Computed values

Q: What does r²SCAN+rVV10 give for F-43m ZnSe(110) on I-42d CdSnP2(110)?
A: The separation work is 1.30 J/m^2, the distance between the closest film and substrate atoms is 2.31 angstrom and the interface dipole is 0.09 eV.

Q: What does HSE06 + spin-orbit coupling give for the In0.3125Al0.6875As0.0625P0.9375–GaAs heterointerface, (001) orientation, at the in-plane lattice constant of GaAs?
A: The conduction band step from In0.3125Al0.6875As0.0625P0.9375 to GaAs is -0.004 eV, the valence band step from GaAs to In0.3125Al0.6875As0.0625P0.9375 is -0.767 eV, the calculated Eg(In0.3125Al0.6875As0.0625P0.9375) is 2.074 eV and the calculated Eg(GaAs) is 1.304 eV.

Q: What does r²SCAN+rVV10 give for I41md TaP(101) on P-3m1 TiS2(0001) (remark: this method failed a lab check: work of separation)?
A: The separation work is 1.46 J/m^2.

Task: estimate the HSE06 + spin-orbit coupling result for the Al0.25Ga0.75P0.6875Sb0.3125–GaAs heterointerface, (001) orientation, at the in-plane lattice constant of GaAs.
Answer: conduction band step from Al0.25Ga0.75P0.6875Sb0.3125 to GaAs -0.269 eV, valence band step from GaAs to Al0.25Ga0.75P0.6875Sb0.3125 0.076 eV, calculated Eg(Al0.25Ga0.75P0.6875Sb0.3125) 1.498 eV and calculated Eg(GaAs) 1.304 eV

Q: What does r²SCAN with HSE06 band edges give for a WSi2/c-BN(110) Schottky junction (remark: this method failed its lab check)?
A: The barrier height ΦBn is 3.30 eV and the barrier height ΦBp is 2.48 eV.

Q: What does r²SCAN+rVV10 give for a film of PdSb2(100) on BAsO4(100)?
A: The shortest nearest-neighbor distance across the interface is 2.79 angstrom and the interface dipole is -0.35 eV.

Task: estimate the r²SCAN+rVV10 result for a film of Gd2BiO2(001) on ε-GaSe(0001) (remark: this method failed a lab check: work of separation).
Answer: separation work 1.76 J/m^2

Task: estimate the r²SCAN+rVV10 with HSE06 band edges result for Fddd Ag2SO4(011) on Pm-3m BaSnO3(110).
Answer: valence band step from BaSnO3 to Ag2SO4 0.18 eV and conduction band step from BaSnO3 to Ag2SO4 0.76 eV